At the PET-MAD-S 1.6 (machine-learned potential) level, MgCdZnS<sub>3</sub> (space group #156) shows a lowest optical phonon at the zone centre (negative if imaginary) of 76.72 cm⁻¹.

At the SevenNet-0 (machine-learned potential) level, RuNiSi<sub>4</sub> (space group #123) shows a lowest optical phonon at the zone centre (negative if imaginary) of 57.14 cm⁻¹.

At the GGA-PBEsol level, wurtzite AlSb (space group P63mc) shows a lowest optical phonon at the zone centre (negative if imaginary) of 43.99 cm⁻¹.

According to MACE-MPA-0 (machine-learned potential), TaW2 (space group Fmmm) (+2.4% biaxial strain in the (001) plane) has a lowest optical phonon at the zone centre (negative if imaginary) of 112.8 cm⁻¹.

According to GGA-PBEsol, TiNbRu2 (space group P4/mmm) (-0.75% uniaxial strain along [110]) has a lowest optical phonon at the zone centre (negative if imaginary) of 141.4 cm⁻¹.

According to r²SCAN, wurtzite aluminium nitride (space group #186) has a lowest optical phonon at the zone centre (negative if imaginary) of 249.6 cm⁻¹, a mean electronic relative permittivity of 4.201, a long-wavelength refractive index (mean over directions) of 2.050 and a birefringence (extraordinary less ordinary index) of 0.047. In experiments on it, the electronic permittivity is 4.6 and the refractive index is 2.15 (at 413.3 nm).

At the PET-MAD-S 1.6 (machine-learned potential) level, GeSi<sub>8</sub>C<sub>3</sub> (space group #8) shows a lowest optical phonon at the zone centre (negative if imaginary) of 68.84 cm⁻¹.

According to MACE-MPA-0 (machine-learned potential), Sr₂HfRuO₆ (space group I4/m, no. 87) has a lowest optical phonon at the zone centre (negative if imaginary) of -36.33 cm⁻¹.

At the PET-OMat-S (machine-learned potential) level, YInN<sub>2</sub> (space group #123) shows a lowest optical phonon at the zone centre (negative if imaginary) of 116.2 cm⁻¹.

According to MACE-MPA-0 (machine-learned potential), HfNbSiGeO<sub>8</sub> (space group #119) has a lowest optical phonon at the zone centre (negative if imaginary) of 134.6 cm⁻¹.

At the RPBE level, Li2PdO2 (space group Immm) (+2% biaxial strain in the (100) plane) shows a lowest optical phonon at the zone centre (negative if imaginary) of 224.6 cm⁻¹.

At the GGA-PBE level, Ga<sub>2</sub>Al<sub>3</sub>As<sub>4</sub>Sb (space group #160) shows a lowest optical phonon at the zone centre (negative if imaginary) of 41.21 cm⁻¹.